Simulation summary

At the WC level, InAl<sub>3</sub>Sb<sub>4</sub> (space group P-43m) shows a volume of 30.9 Å³ per atom.